DFT results

According to AM05, the Y-Zn compound YZn₅ (P6/mmm) has a formation energy of -0.31 eV/atom.

At the DFT-PBEsol level, the Mo-Fe-Sn compound Mo₃Fe₃Sn₂ (Amm2) (-1.2% axial strain in the [001] direction) shows a volume of 15.1 Å³/atom.

At the PBE+U level, CoCa₃Ge₅O₁₄ (P321) shows a volume of 12.7 Å³/atom.

At the PBE+D3(BJ) level, Ga₂SeS (P3m1) (ordered P3m1 structure with 17% unlike-atom pairs) shows a formation energy of -0.64 eV/atom.

According to DFT-PBEsol, an atomically thin sheet of Zn₂PBr has a mean in-plane Young's modulus of the sheet of 54.14 N/m.

At the DFT-PBEsol level, zirconium aluminum carbide (Zr₅Al₂C₃) (R3̄m) (ε_biax = -1% in the (0001) plane) shows a calculated band gap of 0.00 eV.

At the PET-OMAD-S (machine-learned potential) level, AgPO2 (P4mm) (at 1.5 GPa) shows a lowest optical phonon at the zone centre (negative if imaginary) of -120.5 cm⁻¹.

According to MACE-MPA-0+D3(BJ) (machine-learned potential), tetragonal bismuth oxide bromide (P4/nmm) (+1.5% uniaxial deformation along [100], cell otherwise fixed) has a lowest optical phonon at the zone centre (negative if imaginary) of 48.43 cm⁻¹.